crystal, method, remark, result
"PbSnO3/BiSc0.25In0.75O3 heterojunction, strained to PbSnO3 (001)", a dielectric-dependent hybrid + SOC, -, band offset VBM(PbSnO3) − VBM(BiSc0.25In0.75O3) -0.072 eV; calculated bandgap of PbSnO3 3.003 eV; calculated bandgap of BiSc0.25In0.75O3 3.601 eV
"La0.5Y0.5ScO3/Ba0.5Sr0.5Zr0.25Ti0.75O3 heterojunction, strained to Ba0.5Sr0.5Zr0.25Ti0.75O3 (001)", a dielectric-dependent hybrid + SOC, -, band offset VBM(La0.5Y0.5ScO3) − VBM(Ba0.5Sr0.5Zr0.25Ti0.75O3) -0.173 eV; calculated bandgap of La0.5Y0.5ScO3 6.305 eV; calculated bandgap of Ba0.5Sr0.5Zr0.25Ti0.75O3 3.492 eV
"InAlN (12.5% In)/AlN heterojunction, strained to Al0.625Ga0.375N (0001)", HSE06 + SOC, this method failed a lab check: barrier for holes, band offset VBM(In0.125Al0.875N) − VBM(AlN) 0.170 eV
CdS0.75Te0.25/AlAs0.1875Sb0.8125 on AlAs0.1875Sb0.8125(110), HSE06 + SOC, -, band offset VBM(CdS0.75Te0.25) − VBM(AlAs0.1875Sb0.8125) -1.009 eV; calculated bandgap of CdS0.75Te0.25 1.394 eV; calculated bandgap of AlAs0.1875Sb0.8125 1.495 eV
β-Al0.25Ga1.75O3/β-AlIn0.5Ga0.5O3 on β-Ga2O3(001), a dielectric-dependent hybrid + SOC, this method failed a lab check: barrier for holes, band offset VBM(β-Al0.25Ga1.75O3) − VBM(β-AlIn0.5Ga0.5O3) -0.064 eV
"La0.5Y0.5LuO3/Ba0.5Pb0.5TiO3 heterojunction, strained to PbSnO3 (001)", a dielectric-dependent hybrid + SOC, -, band offset VBM(La0.5Y0.5LuO3) − VBM(Ba0.5Pb0.5TiO3) -0.272 eV; calculated bandgap of La0.5Y0.5LuO3 6.440 eV; calculated bandgap of Ba0.5Pb0.5TiO3 2.653 eV
β-Al1.5In0.25Ga0.25O3/β-AlGaO3 on β-Al1.5In0.25Ga0.25O3(010), a dielectric-dependent hybrid + SOC, this method failed a lab check: barrier for holes, band offset VBM(β-Al1.5In0.25Ga0.25O3) − VBM(β-AlGaO3) -0.179 eV
"MgSSe (12.5% Se)/In0.0625Al0.625Ga0.3125As0.9375Sb0.0625 heterojunction, strained to Ge (110)", HSE06 + SOC, -, band offset VBM(MgS0.875Se0.125) − VBM(In0.0625Al0.625Ga0.3125As0.9375Sb0.0625) -2.395 eV; calculated bandgap of MgS0.875Se0.125 4.235 eV; calculated bandgap of In0.0625Al0.625Ga0.3125As0.9375Sb0.0625 1.715 eV
"InAsP (37.5% P)/Hg0.0625Cd0.9375S0.3125Se0.6875 heterojunction, strained to InAs (110)", HSE06 + SOC, -, band offset VBM(InAs0.625P0.375) − VBM(Hg0.0625Cd0.9375S0.3125Se0.6875) 0.745 eV; calculated bandgap of InAs0.625P0.375 0.510 eV; calculated bandgap of Hg0.0625Cd0.9375S0.3125Se0.6875 1.375 eV
"β-(Al0.375Ga0.625)2O3/β-(Al0.125Ga0.875)2O3 heterojunction, strained to β-Ga2O3 (−201)", a dielectric-dependent hybrid + SOC, this method failed a lab check: barrier for holes, band offset VBM(β-(Al0.375Ga0.625)2O3) − VBM(β-(Al0.125Ga0.875)2O3) -0.083 eV
"La0.5Bi0.5Sc0.5In0.5O3/Ba0.5Ca0.5Hf0.5Sn0.5O3 heterojunction, strained to Ba0.5Ca0.5Hf0.5Sn0.5O3 (001)", a dielectric-dependent hybrid + SOC, -, band offset VBM(La0.5Bi0.5Sc0.5In0.5O3) − VBM(Ba0.5Ca0.5Hf0.5Sn0.5O3) 1.479 eV; calculated bandgap of La0.5Bi0.5Sc0.5In0.5O3 4.028 eV; calculated bandgap of Ba0.5Ca0.5Hf0.5Sn0.5O3 6.574 eV
"β-Ga2O3/β-Al0.5In0.5GaO3 heterojunction, strained to β-Al0.5In0.5GaO3 (001)", a dielectric-dependent hybrid + SOC, this method failed a lab check: barrier for holes, band offset VBM(β-Ga2O3) − VBM(β-Al0.5In0.5GaO3) -0.122 eV
β-AlIn0.5Ga0.5O3/β-In0.5Ga1.5O3 on β-In0.5Ga1.5O3(001), a dielectric-dependent hybrid + SOC, this method failed a lab check: barrier for holes, band offset VBM(β-AlIn0.5Ga0.5O3) − VBM(β-In0.5Ga1.5O3) -0.212 eV
Cd0.125Mg0.875Se/InAs0.5P0.25Sb0.25 on InAs(110), HSE06 + SOC, -, band offset VBM(Cd0.125Mg0.875Se) − VBM(InAs0.5P0.25Sb0.25) -1.766 eV; calculated bandgap of Cd0.125Mg0.875Se 2.921 eV; calculated bandgap of InAs0.5P0.25Sb0.25 0.261 eV
CaSn0.75Ti0.25O3/LaGa0.75Sc0.25O3 on LaGa0.75Sc0.25O3(001), a dielectric-dependent hybrid + SOC, -, band offset VBM(CaSn0.75Ti0.25O3) − VBM(LaGa0.75Sc0.25O3) -0.369 eV; calculated bandgap of CaSn0.75Ti0.25O3 5.523 eV; calculated bandgap of LaGa0.75Sc0.25O3 6.467 eV
"Hg0.1875Cd0.6875Mg0.125Se/In0.125Al0.125Ga0.75Sb heterojunction, strained to GaSb (110)", HSE06 + SOC, -, band offset VBM(Hg0.1875Cd0.6875Mg0.125Se) − VBM(In0.125Al0.125Ga0.75Sb) -1.463 eV; calculated bandgap of Hg0.1875Cd0.6875Mg0.125Se 1.243 eV; calculated bandgap of In0.125Al0.125Ga0.75Sb 0.645 eV
β-Al0.75Ga1.25O3/β-Ga2O3 on β-Al0.5In0.25Ga1.25O3(001), a dielectric-dependent hybrid + SOC, this method failed a lab check: barrier for holes, band offset VBM(β-Al0.75Ga1.25O3) − VBM(β-Ga2O3) -0.021 eV
CaHf0.75Ti0.25O3/KNbO3 on SrTiO3(001), a dielectric-dependent hybrid + SOC, -, band offset VBM(CaHf0.75Ti0.25O3) − VBM(KNbO3) -0.167 eV; calculated bandgap of CaHf0.75Ti0.25O3 5.098 eV; calculated bandgap of KNbO3 2.983 eV
"LaScO3/Sr0.5Pb0.5TiO3 heterojunction, strained to GdScO3 (001)", a dielectric-dependent hybrid + SOC, -, band offset VBM(LaScO3) − VBM(Sr0.5Pb0.5TiO3) -0.893 eV; calculated bandgap of LaScO3 6.209 eV; calculated bandgap of Sr0.5Pb0.5TiO3 2.601 eV
"β-(Al0.375Ga0.625)2O3/β-Al0.5In0.25Ga1.25O3 heterojunction, strained to β-Al0.25Ga1.75O3 (−201)", a dielectric-dependent hybrid + SOC, this method failed a lab check: barrier for holes, band offset VBM(β-(Al0.375Ga0.625)2O3) − VBM(β-Al0.5In0.25Ga1.25O3) -0.245 eV
"Ge/In0.0625Al0.1875Ga0.75As0.75P0.25 heterojunction, strained to Ge (110)", HSE06 + SOC, -, band offset VBM(Ge) − VBM(In0.0625Al0.1875Ga0.75As0.75P0.25) 0.803 eV; calculated bandgap of Ge 0.716 eV; calculated bandgap of In0.0625Al0.1875Ga0.75As0.75P0.25 1.681 eV
"Ba0.5Ca0.5HfO3/PbZrO3 heterojunction, strained to LaInO3 (001)", a dielectric-dependent hybrid + SOC, -, band offset VBM(Ba0.5Ca0.5HfO3) − VBM(PbZrO3) -1.196 eV; calculated bandgap of Ba0.5Ca0.5HfO3 6.078 eV; calculated bandgap of PbZrO3 3.536 eV
ZnTe/InAs0.625P0.25Sb0.125 on GaSb(110), HSE06 + SOC, -, band offset VBM(ZnTe) − VBM(InAs0.625P0.25Sb0.125) -0.173 eV; calculated bandgap of ZnTe 1.953 eV; calculated bandgap of InAs0.625P0.25Sb0.125 0.309 eV
La0.5Y0.5GaO3/BaTi0.5Ge0.5O3 on SrTiO3(001), a dielectric-dependent hybrid + SOC, -, band offset VBM(La0.5Y0.5GaO3) − VBM(BaTi0.5Ge0.5O3) -0.275 eV; calculated bandgap of La0.5Y0.5GaO3 5.928 eV; calculated bandgap of BaTi0.5Ge0.5O3 4.408 eV
"ZnSSe (93.75% Se)/GaAsSb (25% Sb) heterojunction, strained to GaAs (110)", HSE06 + SOC, -, band offset VBM(ZnS0.0625Se0.9375) − VBM(GaAs0.75Sb0.25) -1.359 eV; calculated bandgap of ZnS0.0625Se0.9375 2.326 eV; calculated bandgap of GaAs0.75Sb0.25 0.959 eV
Al0.0625Ga0.9375As0.1875P0.625Sb0.1875/Ge0.875Sn0.125 on GaAs(110), HSE06 + SOC, -, band offset VBM(Al0.0625Ga0.9375As0.1875P0.625Sb0.1875) − VBM(Ge0.875Sn0.125) -0.862 eV; calculated bandgap of Al0.0625Ga0.9375As0.1875P0.625Sb0.1875 1.589 eV; calculated bandgap of Ge0.875Sn0.125 0.268 eV
"K0.5Na0.5NbO3/PbSn0.75Ti0.25O3 heterojunction, strained to KTaO3 (001)", a dielectric-dependent hybrid + SOC, -, band offset VBM(K0.5Na0.5NbO3) − VBM(PbSn0.75Ti0.25O3) -0.538 eV; calculated bandgap of K0.5Na0.5NbO3 2.963 eV; calculated bandgap of PbSn0.75Ti0.25O3 3.398 eV
PbSn0.25Ti0.75O3/KTaO3 on GdScO3(001), a dielectric-dependent hybrid + SOC, -, band offset VBM(PbSn0.25Ti0.75O3) − VBM(KTaO3) 1.026 eV; calculated bandgap of PbSn0.25Ti0.75O3 2.593 eV; calculated bandgap of KTaO3 3.798 eV
"KTaO3/Sr0.5Pb0.5Hf0.5Ge0.5O3 heterojunction, strained to SrTiO3 (001)", a dielectric-dependent hybrid + SOC, -, band offset VBM(KTaO3) − VBM(Sr0.5Pb0.5Hf0.5Ge0.5O3) -1.002 eV; calculated bandgap of KTaO3 3.854 eV; calculated bandgap of Sr0.5Pb0.5Hf0.5Ge0.5O3 4.183 eV
Si0.125Ge0.875/GaP0.6875Sb0.3125 on Ge(110), HSE06 + SOC, -, band offset VBM(Si0.125Ge0.875) − VBM(GaP0.6875Sb0.3125) 0.335 eV; calculated bandgap of Si0.125Ge0.875 0.767 eV; calculated bandgap of GaP0.6875Sb0.3125 1.476 eV
GaAs0.375P0.625/Cd0.5Mg0.5S on GaAs(110), HSE06 + SOC, -, band offset VBM(GaAs0.375P0.625) − VBM(Cd0.5Mg0.5S) 1.715 eV; calculated bandgap of GaAs0.375P0.625 1.691 eV; calculated bandgap of Cd0.5Mg0.5S 3.119 eV
PbSnO3/BaZr0.5Sn0.5O3 on BaSnO3(001), a dielectric-dependent hybrid + SOC, -, band offset VBM(PbSnO3) − VBM(BaZr0.5Sn0.5O3) 0.792 eV; calculated bandgap of PbSnO3 2.989 eV; calculated bandgap of BaZr0.5Sn0.5O3 6.586 eV